Relaxed structures from a DFT study of W on Si's site at the 90° Shockley partial in Si (Fd-3m)

They can include metastable forms and reference structures, such as a clean host or a free molecule. Learned potentials proposed many of the starting structures, and made any amorphous part.

The defect in the dipole's cell (Si575W), relaxed in r2SCAN:
576
Lattice="18.8433 -18.9121 -0.0004 21.0148 18.9121 -0.0003 0 0 15.3992" pbc="T T T"
Si 16.444 -13.006 0.036
Si 23.082 -12.992 0.043
Si 18.661 -12.212 0.033
Si 25.254 -12.157 0.038
Si 11.926 -9.869 0.023
Si 7.477 -6.664 0.045
Si 9.707 -5.794 0.043
Si 30.704 3.317 0.022
Si 30.716 5.751 0.024
Si 32.94 6.637 0.036
Si 26.254 9.052 0.002
Si 28.495 9.847 0.026
Si 21.754 12.208 0.03
Si 17.328 13.012 0.022
Si 23.97 12.994 0.042
Si 21.008 -16.155 0.092
Si 16.533 -15.366 0.067
Si 9.699 -3.375 0.065
Si 31.767 -2.859 0.082
Si 5.07 -2.751 0.101
Si 37.889 -0.4 0.136
Si 35.33 2.733 0.072
Si 8.65 2.902 0.128
Si 4.34 3.567 0.097
Si 17.222 15.359 0.063
Si 23.874 15.355 0.08
Si 19.402 16.161 0.072
Si 2.489 0.401 0.178
Si 35.594 0.376 0.168
Si 4.746 -0.394 0.252
Si 31.249 -0.597 0.455
Si 9.095 0.622 0.529
Si 11.366 0.633 1.424
Si 29.043 -0.616 1.552
Si 15.753 -0.393 1.7
Si 26.428 -3.592 1.835
Si 13.152 -3.475 1.824
Si 19.897 -3.542 1.842
Si 28.641 -2.906 1.818
Si 15.454 -2.74 1.824
Si 22.131 -2.737 1.842
Si 22.399 -0.386 1.799
Si 18.019 0.4 1.771
Si 24.648 0.408 1.772
Si 18.285 2.753 1.824
Si 11.778 2.917 1.784
Si 20.524 3.549 1.841
Si 13.992 3.607 1.805
Si 14.05 5.948 1.843
Si 15.292 -9.846 1.924
Si 21.942 -9.848 1.92
Si 28.519 -9.794 1.872
Si 17.523 -9.06 1.916
Si 24.138 -9.04 1.913
Si 30.735 -6.784 1.87
Si 17.558 -6.695 1.879
Si 24.16 -6.697 1.879
Si 32.91 -5.966 1.94
Si 13.086 -5.859 1.877
Si 19.79 -5.902 1.875
Si 26.364 -5.928 1.86
Si 24.962 2.752 1.851
Si 27.257 3.494 1.872
Si 20.628 5.909 1.872
Si 27.331 5.866 1.901
Si 29.597 6.607 1.944
Si 16.252 6.728 1.852
Si 22.862 6.697 1.886
Si 9.685 6.802 1.864
Si 29.613 9.017 1.948
Si 16.267 9.078 1.874
Si 22.896 9.06 1.918
Si 11.902 9.814 1.871
Si 25.129 9.843 1.932
Si 18.473 9.858 1.907
Si 18.434 12.21 1.939
Si 17.683 -16.15 2
Si 19.883 -15.356 2.005
Si 13.088 -13.029 1.968
Si 19.78 -13 1.964
Si 15.314 -12.218 1.957
Si 21.979 -12.202 1.961
Si 10.815 -9.037 1.95
Si 10.829 -6.629 1.955
Si 6.32 -5.893 1.976
Si 32.852 -3.637 1.99
Si 6.248 -3.519 2.014
Si 34.986 -2.763 2.008
Si 8.469 -2.651 2.026
Si 31.952 2.645 1.992
Si 5.439 2.768 2.033
Si 34.172 3.512 1.992
Si 7.567 3.662 2.04
Si 7.507 5.994 1.97
Si 25.107 12.214 1.963
Si 20.634 13.002 1.954
Si 20.53 15.358 1.989
Si 22.729 16.148 2.007
Si 1.397 -0.404 2.078
Si 38.993 0.401 2.052
Si 34.602 -0.42 2.155
Si 5.812 0.421 2.201
Si 32.318 0.309 2.299
Si 8.092 -0.311 2.388
Si 12.379 -0.301 3.421
Si 28.055 0.308 3.547
Si 14.675 0.412 3.598
Si 12.028 -2.646 3.741
Si 19.091 -0.395 3.712
Si 25.762 -0.397 3.655
Si 21.35 0.409 3.736
Si 14.998 2.759 3.724
Si 17.218 3.558 3.75
Si 10.774 3.762 3.737
Si 18.638 -9.844 3.847
Si 25.223 -9.825 3.843
Si 14.17 -9.052 3.846
Si 20.852 -9.049 3.841
Si 27.419 -9.048 3.8
Si 14.2 -6.671 3.808
Si 20.884 -6.69 3.805
Si 27.423 -6.729 3.787
Si 29.641 -6.052 3.787
Si 16.454 -5.903 3.799
Si 23.099 -5.886 3.8
Si 29.647 -3.749 3.759
Si 16.554 -3.538 3.758
Si 23.205 -3.53 3.767
Si 18.815 -2.748 3.764
Si 25.427 -2.74 3.752
Si 28.397 2.656 3.773
Si 21.607 2.761 3.768
Si 23.867 3.548 3.78
Si 17.313 5.921 3.784
Si 23.968 5.91 3.811
Si 10.778 6.067 3.777
Si 12.996 6.749 3.777
Si 19.536 6.702 3.8
Si 26.222 6.679 3.828
Si 12.998 9.07 3.799
Si 19.565 9.06 3.831
Si 15.199 9.835 3.82
Si 21.782 9.849 3.846
Si 15.173 12.162 3.849
Si 21 -16.155 3.94
Si 16.555 -15.352 3.922
Si 16.456 -12.993 3.887
Si 23.079 -12.994 3.893
Si 18.67 -12.204 3.884
Si 25.252 -12.158 3.888
Si 11.931 -9.856 3.876
Si 7.478 -6.664 3.896
Si 9.708 -5.794 3.893
Si 9.699 -3.375 3.915
Si 31.779 -2.89 3.933
Si 5.066 -2.752 3.949
Si 35.36 2.753 3.927
Si 30.729 3.379 3.892
Si 4.335 3.565 3.946
Si 30.72 5.79 3.884
Si 32.95 6.658 3.889
Si 26.254 9.057 3.856
Si 28.497 9.845 3.876
Si 21.749 12.21 3.878
Si 17.345 12.996 3.874
Si 23.966 12.994 3.892
Si 17.255 15.346 3.915
Si 23.868 15.355 3.929
Si 19.428 16.156 3.926
Si 37.963 -0.398 3.997
Si 2.475 0.399 4.014
Si 35.715 0.4 4.033
Si 8.648 2.899 3.978
Si 4.736 -0.395 4.094
Si 31.326 -0.615 4.297
Si 9.094 0.62 4.381
Si 11.363 0.632 5.276
Si 29.114 -0.602 5.396
Si 15.748 -0.392 5.551
Si 18.01 0.403 5.623
Si 24.739 0.397 5.626
Si 11.777 2.916 5.637
Si 28.519 -9.792 5.722
Si 30.734 -6.772 5.726
Si 17.563 -6.691 5.73
Si 24.169 -6.688 5.728
Si 13.086 -5.858 5.729
Si 19.797 -5.897 5.726
Si 26.375 -5.916 5.709
Si 26.446 -3.577 5.68
Si 13.15 -3.475 5.676
Si 19.908 -3.537 5.692
Si 28.663 -2.887 5.665
Si 15.451 -2.74 5.676
Si 22.148 -2.732 5.691
Si 22.456 -0.386 5.652
Si 24.982 2.747 5.695
Si 18.284 2.756 5.674
Si 27.276 3.482 5.699
Si 13.991 3.606 5.658
Si 20.524 3.552 5.696
Si 14.05 5.947 5.7
Si 20.627 5.912 5.724
Si 27.34 5.859 5.745
Si 16.252 6.726 5.722
Si 22.862 6.699 5.738
Si 9.684 6.803 5.714
Si 11.899 9.823 5.724
Si 13.098 -13.02 5.817
Si 19.785 -12.995 5.816
Si 15.322 -12.211 5.808
Si 21.983 -12.198 5.812
Si 15.297 -9.841 5.775
Si 21.948 -9.843 5.771
Si 17.528 -9.055 5.767
Si 10.816 -9.035 5.804
Si 24.144 -9.033 5.764
Si 10.829 -6.627 5.807
Si 32.928 -6.004 5.78
Si 6.318 -5.892 5.825
Si 32.888 -3.689 5.812
Si 35.006 -2.775 5.846
Si 31.975 2.658 5.84
Si 34.189 3.524 5.844
Si 7.506 5.995 5.82
Si 29.599 6.618 5.803
Si 29.612 9.024 5.804
Si 16.269 9.075 5.761
Si 22.895 9.062 5.769
Si 25.128 9.843 5.785
Si 18.475 9.854 5.763
Si 18.439 12.205 5.798
Si 25.105 12.215 5.815
Si 20.638 13 5.81
Si 17.691 -16.146 5.858
Si 19.889 -15.351 5.86
Si 6.245 -3.517 5.863
Si 8.467 -2.651 5.875
Si 1.422 -0.402 5.939
Si 39.035 0.409 5.917
Si 5.436 2.768 5.881
Si 7.565 3.662 5.889
Si 20.536 15.355 5.85
Si 22.733 16.148 5.863
Si 34.68 -0.425 5.974
Si 5.801 0.419 6.048
Si 32.429 0.329 6.074
Si 8.084 -0.312 6.236
Si 12.376 -0.303 7.272
Si 14.67 0.41 7.449
Si 25.863 -0.397 7.53
Si 28.205 0.308 7.489
Si 27.425 -9.037 7.65
Si 27.433 -6.716 7.636
Si 29.644 -6.015 7.642
Si 16.453 -5.904 7.649
Si 29.664 -3.705 7.618
Si 16.555 -3.539 7.606
Si 23.221 -3.522 7.616
Si 18.818 -2.747 7.61
Si 25.448 -2.728 7.602
Si 12.026 -2.647 7.591
Si 19.097 -0.395 7.553
Si 21.362 0.405 7.571
Si 28.414 2.661 7.606
Si 14.997 2.755 7.575
Si 21.618 2.758 7.617
Si 23.884 3.539 7.628
Si 17.218 3.55 7.602
Si 10.773 3.767 7.587
Si 17.318 5.909 7.64
Si 10.779 6.074 7.629
Si 12.996 6.76 7.63
Si 16.456 -12.997 7.739
Si 23.084 -12.989 7.744
Si 18.671 -12.204 7.736
Si 25.256 -12.152 7.739
Si 11.932 -9.862 7.728
Si 18.64 -9.844 7.698
Si 25.229 -9.817 7.693
Si 14.169 -9.056 7.696
Si 20.856 -9.046 7.692
Si 7.475 -6.66 7.746
Si 14.199 -6.673 7.658
Si 20.892 -6.686 7.655
Si 23.109 -5.879 7.65
Si 9.706 -5.793 7.743
Si 31.836 -2.932 7.737
Si 30.729 3.357 7.745
Si 30.727 5.778 7.734
Si 23.971 5.904 7.659
Si 32.952 6.648 7.741
Si 19.536 6.703 7.652
Si 26.227 6.661 7.677
Si 26.255 9.046 7.707
Si 12.996 9.084 7.654
Si 19.567 9.061 7.686
Si 15.185 9.881 7.696
Si 21.784 9.851 7.698
Si 28.493 9.851 7.727
Si 15.147 12.227 7.75
Si 21.752 12.21 7.733
Si 17.342 12.998 7.728
Si 23.968 12.996 7.744
Si 21.008 -16.153 7.792
Si 16.551 -15.355 7.78
Si 9.696 -3.374 7.765
Si 5.069 -2.751 7.802
Si 37.979 -0.395 7.847
Si 35.354 2.741 7.782
Si 8.647 2.902 7.828
Si 4.341 3.569 7.797
Si 17.245 15.342 7.773
Si 23.872 15.357 7.783
Si 19.421 16.157 7.782
Si 2.482 0.401 7.879
Si 35.736 0.397 7.877
Si 31.52 -0.651 8.012
Si 4.74 -0.393 7.953
Si 9.089 0.622 8.229
Si 11.36 0.632 9.125
Si 29.438 -0.532 9.354
Si 15.749 -0.394 9.397
Si 13.15 -3.476 9.524
Si 19.905 -3.542 9.538
Si 26.491 -3.541 9.521
Si 28.705 -2.789 9.528
Si 15.451 -2.741 9.524
Si 22.146 -2.737 9.535
Si 22.448 -0.39 9.492
Si 18.012 0.399 9.465
Si 24.735 0.384 9.453
Si 24.994 2.734 9.55
Si 18.286 2.751 9.523
Si 11.775 2.916 9.486
Si 27.301 3.451 9.548
Si 13.989 3.605 9.506
Si 20.525 3.551 9.54
Si 14.05 5.946 9.547
Si 15.283 -9.864 9.625
Si 21.955 -9.836 9.621
Si 28.525 -9.775 9.574
Si 17.517 -9.069 9.617
Si 24.153 -9.02 9.613
Si 17.556 -6.701 9.578
Si 24.187 -6.672 9.578
Si 30.736 -6.737 9.582
Si 13.085 -5.859 9.578
Si 19.791 -5.904 9.573
Si 26.397 -5.886 9.556
Si 27.342 5.84 9.601
Si 20.629 5.91 9.573
Si 29.591 6.619 9.638
Si 16.252 6.723 9.568
Si 22.863 6.698 9.585
Si 9.688 6.817 9.566
Si 16.27 9.072 9.607
Si 22.897 9.061 9.619
Si 11.903 9.85 9.576
Si 25.129 9.843 9.632
Si 18.474 9.859 9.615
Si 17.697 -16.149 9.708
Si 19.894 -15.35 9.71
Si 13.069 -13.077 9.668
Si 19.788 -12.993 9.667
Si 15.3 -12.244 9.658
Si 21.987 -12.192 9.663
Si 10.815 -9.036 9.652
Si 10.828 -6.628 9.656
Si 6.319 -5.89 9.677
Si 32.888 -5.866 9.684
Si 6.247 -3.516 9.715
Si 34.986 -2.777 9.701
Si 8.467 -2.65 9.726
Si 31.918 2.508 9.684
Si 5.441 2.772 9.733
Si 34.151 3.441 9.714
Si 7.569 3.668 9.741
Si 7.511 6.002 9.67
Si 29.61 9.027 9.651
Si 18.437 12.212 9.653
Si 25.107 12.215 9.664
Si 20.636 13.002 9.662
Si 20.535 15.357 9.702
Si 22.733 16.15 9.715
Si 32.784 -3.497 9.784
Si 1.412 -0.401 9.799
Si 34.735 -0.43 9.834
Si 39.017 0.404 9.787
Si 5.807 0.423 9.903
Si 32.454 0.143 9.954
Si 8.088 -0.31 10.089
Si 12.377 -0.302 11.12
Si 14.672 0.409 11.296
Si 12.027 -2.647 11.441
Si 19.089 -0.399 11.396
Si 25.786 -0.449 11.368
Si 28.078 0.27 11.368
Si 21.348 0.406 11.407
Si 14.998 2.755 11.422
Si 17.219 3.549 11.449
Si 10.774 3.767 11.436
Si 18.634 -9.85 11.546
Si 25.242 -9.799 11.542
Si 14.162 -9.066 11.545
Si 20.85 -9.052 11.539
Si 27.439 -9.002 11.499
Si 14.195 -6.679 11.507
Si 20.884 -6.694 11.502
Si 27.456 -6.67 11.488
Si 16.45 -5.909 11.497
Si 23.101 -5.892 11.497
Si 29.672 -5.942 11.494
Si 29.7 -3.607 11.472
Si 16.553 -3.543 11.454
Si 23.207 -3.538 11.463
Si 18.815 -2.752 11.457
Si 25.441 -2.777 11.453
Si 28.391 2.615 11.503
Si 21.614 2.757 11.46
Si 23.878 3.541 11.469
Si 17.319 5.909 11.487
Si 23.97 5.905 11.505
Si 10.78 6.073 11.476
Si 19.537 6.703 11.5
Si 26.225 6.666 11.521
Si 12.996 6.757 11.475
Si 12.998 9.08 11.494
Si 19.567 9.061 11.535
Si 15.185 9.876 11.531
Si 21.784 9.85 11.547
Si 21.01 -16.15 11.644
Si 16.555 -15.363 11.625
Si 16.449 -13.006 11.588
Si 23.09 -12.982 11.593
Si 18.665 -12.21 11.585
Si 25.263 -12.139 11.588
Si 11.924 -9.871 11.574
Si 7.476 -6.662 11.596
Si 9.707 -5.793 11.593
Si 9.698 -3.374 11.615
Si 31.636 -2.31 11.584
W 30.688 0.506 11.649
Si 35.365 2.717 11.632
Si 30.729 3.341 11.572
Si 4.344 3.574 11.647
Si 30.7 5.787 11.573
Si 32.94 6.631 11.585
Si 26.256 9.049 11.552
Si 28.495 9.849 11.577
Si 15.143 12.22 11.571
Si 21.752 12.21 11.582
Si 17.334 13.008 11.581
Si 23.969 12.996 11.593
Si 17.238 15.356 11.624
Si 23.872 15.356 11.633
Si 19.418 16.156 11.633
Si 5.068 -2.75 11.652
Si 37.954 -0.401 11.726
Si 2.482 0.403 11.731
Si 8.649 2.902 11.678
Si 4.74 -0.393 11.803
Si 35.693 0.374 11.784
Si 9.095 0.622 12.08
Si 11.365 0.633 12.974
Si 15.748 -0.394 13.246
Si 29.047 -0.574 13.303
Si 22.423 -0.392 13.326
Si 18.012 0.398 13.313
Si 24.692 0.394 13.296
Si 11.777 2.916 13.335
Si 28.523 -9.777 13.418
Si 30.732 -6.75 13.41
Si 17.554 -6.704 13.427
Si 24.164 -6.693 13.429
Si 13.085 -5.861 13.426
Si 19.788 -5.907 13.422
Si 26.369 -5.92 13.414
Si 32.861 -5.826 13.443
Si 26.436 -3.587 13.402
Si 13.151 -3.477 13.373
Si 19.901 -3.545 13.386
Si 32.753 -3.436 13.427
Si 28.636 -2.869 13.393
Si 15.451 -2.742 13.372
Si 22.14 -2.741 13.384
Si 18.286 2.749 13.37
Si 24.977 2.741 13.389
Si 20.525 3.55 13.387
Si 27.278 3.473 13.428
Si 13.992 3.605 13.355
Si 14.051 5.946 13.394
Si 20.629 5.909 13.421
Si 27.334 5.854 13.444
Si 16.253 6.724 13.414
Si 22.863 6.697 13.433
Si 9.688 6.816 13.411
Si 16.269 9.073 13.446
Si 11.904 9.84 13.414
Si 13.058 -13.079 13.515
Si 19.783 -12.998 13.515
Si 15.293 -12.248 13.505
Si 21.981 -12.199 13.511
Si 15.28 -9.867 13.473
Si 21.946 -9.845 13.469
Si 17.514 -9.072 13.465
Si 10.814 -9.039 13.501
Si 24.142 -9.035 13.462
Si 10.828 -6.63 13.505
Si 6.32 -5.891 13.526
Si 34.96 -2.755 13.543
Si 31.894 2.529 13.488
Si 34.139 3.441 13.52
Si 7.511 6.002 13.518
Si 29.592 6.608 13.504
Si 29.611 9.02 13.5
Si 22.897 9.061 13.466
Si 25.13 9.843 13.48
Si 18.473 9.86 13.462
Si 18.435 12.213 13.498
Si 25.108 12.214 13.512
Si 20.636 13.001 13.511
Si 17.693 -16.151 13.559
Si 19.89 -15.353 13.56
Si 6.248 -3.517 13.564
Si 8.469 -2.65 13.576
Si 39.018 0.403 13.64
Si 5.442 2.771 13.582
Si 7.57 3.668 13.589
Si 20.532 15.356 13.551
Si 22.731 16.149 13.564
Si 1.413 -0.403 13.651
Si 34.484 -0.438 13.653
Si 32.067 0.113 13.674
Si 5.81 0.423 13.751
Si 8.091 -0.31 13.937
Si 12.38 -0.303 14.97
Si 14.675 0.409 15.147
Si 19.088 -0.397 15.247
Si 25.695 -0.402 15.236
Si 27.951 0.323 15.16
Si 27.42 -9.047 15.35
Si 27.422 -6.73 15.339
Si 29.639 -6.051 15.339
Si 16.451 -5.907 15.347
Si 23.093 -5.892 15.349
Si 29.645 -3.751 15.312
Si 16.554 -3.541 15.304
Si 23.191 -3.537 15.32
Si 18.816 -2.75 15.308
Si 25.407 -2.748 15.31
Si 12.029 -2.647 15.29
Si 21.348 0.406 15.26
Si 14.999 2.755 15.272
Si 21.61 2.758 15.31
Si 17.221 3.546 15.297
Si 23.873 3.543 15.32
Si 10.775 3.768 15.285
Si 17.32 5.905 15.331
Si 10.78 6.075 15.323
Si 19.538 6.701 15.349
Si 12.998 6.758 15.321
Si 12.997 9.081 15.338
Si 18.632 -9.852 15.395
Si 25.224 -9.824 15.392
Si 14.164 -9.062 15.394
Si 20.847 -9.055 15.389
Si 14.197 -6.677 15.356
Si 20.879 -6.696 15.353
Si 28.364 2.649 15.356
Si 23.968 5.907 15.355
Si 26.222 6.671 15.373
Si 19.568 9.059 15.381
Si 21.785 9.848 15.395
Si 15.177 9.9 15.353
Si 15.129 12.255 15.367
